Calculated properties

Task: estimate the r2SCAN meta-GGA result for GaRhTiMg (space group F-43m).
Answer: powder SHG coefficient 24.1 pm/V, largest nonlinear optical coefficient d with fundamental and second harmonic polarised in the same direction 33.0 pm/V, RI 4.642 and Miller's delta 0.003 pm/V

Q: What does r2SCAN meta-GGA give for hemimorphite (Zn4Si2O7(OH)2·H2O)?
A: The powder SHG coefficient is 0.30 pm/V, the largest nonlinear optical coefficient d with fundamental and second harmonic polarised in the same direction is 0.69 pm/V and the Miller's delta is 0.065 pm/V.

Task: estimate the r2SCAN meta-GGA result for GaOF (space group P41212).
Answer: powder SHG coefficient 0.00 pm/V and largest nonlinear optical coefficient d with fundamental and second harmonic polarised in the same direction 0.00 pm/V

Task: estimate the r2SCAN meta-GGA result for GaMg2CuS4 (space group I-42m).
Answer: powder SHG coefficient 1.80 pm/V, largest nonlinear optical coefficient d with fundamental and second harmonic polarised in the same direction 2.46 pm/V and Miller's delta 0.024 pm/V

Task: estimate the r2SCAN meta-GGA result for SnZn2Se4 (space group I-4).
Answer: powder SHG coefficient 43.9 pm/V, largest nonlinear optical coefficient d with fundamental and second harmonic polarised in the same direction 59.9 pm/V and Miller's delta 0.180 pm/V

Task: estimate the r2SCAN meta-GGA result for NaGe2N3 (space group Cmc21).
Answer: powder SHG coefficient 3.68 pm/V, largest nonlinear optical coefficient d with fundamental and second harmonic polarised in the same direction 4.92 pm/V and Miller's delta 0.075 pm/V

Q: What does r2SCAN meta-GGA give for Sr5B3O9Cl (space group C2221)?
A: The powder SHG coefficient is 0.46 pm/V, the largest nonlinear optical coefficient d with fundamental and second harmonic polarised in the same direction is 0.62 pm/V and the Miller's delta is 0.063 pm/V.

Task: estimate the r2SCAN meta-GGA result for IrAsS (space group Pca21).
Answer: powder SHG coefficient 4.88 pm/V, largest nonlinear optical coefficient d with fundamental and second harmonic polarised in the same direction 8.28 pm/V and Miller's delta 0.002 pm/V

Q: What does r2SCAN+rVV10 give for stibnite Sb2S3 (space group Pnma)?
A: The powder SHG coefficient is 0.00 pm/V and the largest nonlinear optical coefficient d with fundamental and second harmonic polarised in the same direction is 0.00 pm/V.

Task: estimate the r2SCAN meta-GGA result for mercury indium selenide (space group I-4).
Answer: powder SHG coefficient 54.0 pm/V, largest nonlinear optical coefficient d with fundamental and second harmonic polarised in the same direction 73.8 pm/V and Miller's delta 0.179 pm/V

Q: What does r2SCAN meta-GGA give for Y2GeMoO8 (space group I-4)?
A: The powder SHG coefficient is 2.80 pm/V, the largest nonlinear optical coefficient d with fundamental and second harmonic polarised in the same direction is 3.83 pm/V and the Miller's delta is 0.074 pm/V.

Task: estimate the r2SCAN meta-GGA result for LiScP2O7 (space group P21).
Answer: powder SHG coefficient 0.63 pm/V, largest nonlinear optical coefficient d with fundamental and second harmonic polarised in the same direction 0.88 pm/V and Miller's delta 0.136 pm/V

Q: What does r2SCAN meta-GGA give for κ-gallia?
A: The powder SHG coefficient is 0.24 pm/V, the largest nonlinear optical coefficient d with fundamental and second harmonic polarised in the same direction is 0.41 pm/V and the Miller's delta is 0.010 pm/V.

Q: What does r2SCAN meta-GGA give for γ-lead tetragermanate?
A: The powder SHG coefficient is 0.86 pm/V, the largest nonlinear optical coefficient d with fundamental and second harmonic polarised in the same direction is 1.20 pm/V and the Miller's delta is 0.044 pm/V.

Q: What does r2SCAN meta-GGA give for AgBSe2 (space group I-42d)?
A: The powder SHG coefficient is 21.4 pm/V, the largest nonlinear optical coefficient d with fundamental and second harmonic polarised in the same direction is 29.2 pm/V and the Miller's delta is 0.060 pm/V.

Task: estimate the r2SCAN meta-GGA result for NaKGeO3 (space group Pna21).
Answer: powder SHG coefficient 0.32 pm/V, largest nonlinear optical coefficient d with fundamental and second harmonic polarised in the same direction 0.56 pm/V and Miller's delta 0.066 pm/V